Calculated properties

| Compound | Symmetry | System | Functional | Remark | Cleavage energy [J/m^2] |
|---|---|---|---|---|---|
| SnGeS2 | P21/m | sheet, 1 layer | rev-vdW-DF2 | doubtful | 0.50 |
| LaYO2I2 | Imma | sheet, 2 layers | PBE+D3(BJ) | - | 0.31 |
| 3R graphite (carbon) | - | freestanding sheet, layer count 1 | LDA (VWN) | doubtful: it includes the strain energy of another functional's geometry | 0.16 |
| rhombohedral indium zinc sulfide | R3m | freestanding sheet, 2-layer-thick film | PET-MAD-S 1.6+D3(BJ) (machine-learned potential) | - | 0.60 |
| trigonal HfSeTe | P3m1 | freestanding sheet, layer count 1 | PBE+D3(BJ) | - | 0.45 |
| Sb2O2BrI | P4mm | sheet, 1 layer | LDA | - | 0.17 |
| WTeSe | C2/m | sheet, 1 layer | rev-vdW-DF2 | - | 0.35 |
| NbWSe4 | C2/m | sheet, 2 layers | PBE+D3(BJ) | - | 0.63 |